Q: What does PET-MAD-S 1.6 (machine-learned potential) give for Y4AlCl5 [C2/m]?
A: The bulk modulus is 27 GPa.

Task: estimate the LDA result for AlCuMg3PtY3 [No. 143].
Answer: density of states within about 0.4 eV of the Fermi level 0.719 states/eV per atom

Task: estimate the GGA-PBEsol result for Ca substituting for Sr in Ni4Sb4Sr3 [No. 121] (1 in 9).
Answer: density of states within about 0.4 eV of the Fermi level 0.661 states/eV per atom

Task: estimate the r²SCAN result for a (100)-oriented surface of Mo13V2 [No. 2] (10.2 Å film).
Answer: density of states within about 0.2 eV of the Fermi level 0.680 states/eV per atom